Simulation summary

| compound | case | theory | remark | result |
|---|---|---|---|---|
| bare monoclinic ZrO2(-111) | ordered monolayer of the phosphonic acid C11H25O4P (R-PO(OH)2 → RPO3H* + H*, R = 11-hydroxyundecyl, H* on a surface anion), 2.25 molecules per nm², 1 per cell | rev-vdW-DF2 | protons moved, so the layer isn't quite the equation's product | number of gauche bonds in the tails 0 per cell; mean number of bonds to the surface 3 per molecule; mean bond length from the molecule's O to the surface's Zr 2.20 Å |
| bare Au(111) substrate | ordered monolayer of the phosphonic acid C10H6F17O3P (R-PO(OH)2 → RPO3* + H2, R = 1H,1H,2H,2H-perfluorodecyl), 3.43 molecules per nm², 1 per cell | rev-vdW-DF2 | without the herringbone reconstruction | number of gauche bonds in the tails 0 per cell; mean number of bonds to the surface 3 per molecule; mean bond length from the molecule's O to the surface's Au 2.17 Å |
| bare RuAl(110) | ordered monolayer of the amine C18H39N (R-NH2 → RNH2*, R = octadecyl), 3.99 molecules per nm², 1 per cell | rev-vdW-DF2 | r2SCAN+rVV10's magnetism here may be an artefact | number of gauche bonds in the tails 0 per cell; mean number of bonds to the surface 1 per molecule; bond length from the molecule's N to the surface's Ru 2.24 Å |
| bare (100) surface of MgO | ordered monolayer of the thiol C12H26S (R-SH → RS* + H*, R = dodecyl, H* on a surface anion), 4.55 molecules per nm², 2 per cell | rev-vdW-DF2 | protons moved, so the layer isn't quite the equation's product | number of gauche bonds in the tails 0 per cell; mean number of bonds to the surface 1.5 per molecule; mean bond length from the molecule's S to the surface's Mg 2.88 Å |
| bare Pt(111) | ordered monolayer of the carboxylic acid C19H38O2 (R-COOH → RCOO* + ½ H2, R = octadecyl), 4.28 molecules per nm², 2 per cell | rev-vdW-DF2 | - | number of gauche bonds in the tails 0 per cell; mean number of bonds to the surface 2 per molecule; mean bond length from the molecule's O to the surface's Pt 2.12 Å |
| bare Cu(100) substrate | ordered monolayer of the carboxylic acid C12H22O2 (R-COOH → RCOO* + ½ H2, R = undec-10-enyl), 3.94 molecules per nm², 1 per cell | rev-vdW-DF2 | - | number of gauche bonds in the tails 0 per cell; mean number of bonds to the surface 3 per molecule; mean bond length from the molecule's O to the surface's Cu 2.07 Å |
| bare Ir(111) substrate | ordered monolayer of the alcohol C18H38O (R-OH → RO* + ½ H2, R = octadecyl), 4.49 molecules per nm², 2 per cell | rev-vdW-DF2 | - | number of gauche bonds in the tails 0 per cell; mean number of bonds to the surface 2 per molecule; mean bond length from the molecule's O to the surface's Ir 2.16 Å |
| bare α-Al2O3(0001) | ordered monolayer of the phosphonic acid C11H26NO3P (R-PO(OH)2 → RPO3H* + H*, R = 11-aminoundecyl, H* on a surface anion), 2.56 molecules per nm², 1 per cell | rev-vdW-DF2 | protons moved, so the layer isn't quite the equation's product; includes a rearrangement of the surface | number of gauche bonds in the tails 0 per cell; mean number of bonds to the surface 3 per molecule; mean bond length from the molecule's O to the surface's Al 1.82 Å |
| bare WC(0001), ending in W | ordered monolayer of the carboxylic acid C13H26O2 (R-COOH → RCOO* + ½ H2, R = dodecyl), 3.9 molecules per nm², 2 per cell | rev-vdW-DF2 | a carboxylate has bent over, and binds through its carbon too | number of gauche bonds in the tails 0 per cell; mean number of bonds to the surface 3.5 per molecule; mean bond length from the molecule's O to the surface's W 2.06 Å; mean bond length from the molecule's C to the surface's W 2.50 Å |
| α-quartz SiO2(10-10) with 7.6 vicinal silanols per nm² | ordered monolayer of the silanetriol C12H28O3Si (O-H* + R-Si(OH)3 → O-Si(OH)2R* + H2O, R = dodecyl), 3.82 molecules per nm², 1 per cell | rev-vdW-DF2 | the silanes aren't cross-linked | number of gauche bonds in the tails 0 per cell; mean number of bonds to the surface 1 per molecule; bond length from the molecule's Si to the surface's O 1.71 Å |
| adsorbate-free rutile-type TiO2(110) | ordered monolayer of the alcohol C12H26O (R-OH → RO* + H*, R = dodecyl, H* on a surface anion), 2.61 molecules per nm², 1 per cell | rev-vdW-DF2 | sensitive to the slab's thickness | number of gauche bonds in the tails 0 per cell; mean number of bonds to the surface 1 per molecule; bond length from the molecule's O to the surface's Ti 1.83 Å |
| bare Rh(111) substrate | ordered monolayer of the phosphonic acid C8H19O3P (R-PO(OH)2 → RPO3* + H2, R = octyl), 4.6 molecules per nm², 2 per cell | rev-vdW-DF2 | - | number of gauche bonds in the tails 0 per cell; mean number of bonds to the surface 3 per molecule; mean bond length from the molecule's O to the surface's Rh 2.03 Å |